Formula	System	Method	Remark	Result
Cl interstitial defect in a low-density amorphous InGaZnO$_{4}$ network (5.53 g cm⁻³)	at a site where it rests at charge -1 as a chloride ion, with Cl bonded to Zn at 2.32 Å, Fermi level at the conduction band minimum, against ½Cl2	DD-PBE0	a learned potential made the glass; not checked against measurements; one site in one model	formation energy (charge -1) -1.66 eV
non-crystalline HfO$_{2}$ with 6.7 surface OH groups per square nanometer	reaction O-H* + HfCl4 → O-HfCl3* + HCl at a full inhibitor layer of iodoethane (bound by EtI → C2H5* + I*; 1.7 per nm²), less one molecule per cell,, 10 Pa gas pressure, 1.19 nm² cell	transition-state theory on r2SCAN+rVV10	not checked against measurements; one patch of a glass that a learned potential made; with estimated vibrations	log10 of the net rate per site in s⁻¹, ignoring competing reactions (150 °C) -5.0; log10 of the net rate per site in s⁻¹, ignoring competing reactions (250 °C) -1.5; log10 of the net rate per site in s⁻¹, ignoring competing reactions (350 °C) 0.8
dried amorphous SiO2, with strained, exposed Si and 1.4 free OH per nm²	surface O atom (bonded to Si, and to Si of the adsorbate; level with the adsorbate-free surface's top heavy atom) beside reacted SiHCl3 (split into Cl3Si (on O) and H (on Si)), coverage 0.69 per nm²	r2SCAN ΔSCF on r2SCAN+rVV10 geometries	its lab check passed, but had no case like this; one small patch, and a learned potential made the glass; the surface is metastable, as it has a lower form; other products may be lower	core-level O 1s binding energy (from the vacuum level of the adsorbate-free surface, calibrated to one measured line) 538.09 eV; core-level O 1s binding-energy shift (relative to the substrate's own line) -0.08 eV; initial-state part of the O 1s shift (relative to the substrate's own line) -0.02 eV; final-state (screening) part of the O 1s shift (relative to the substrate's own line) -0.06 eV
CCOH* → CCO* + H* on Ru(10$\bar{1}$1)	-	r2SCAN+rVV10//rev-vdW-DF2	not checked against measurements	reaction energy (each species adsorbed separately) -0.70 eV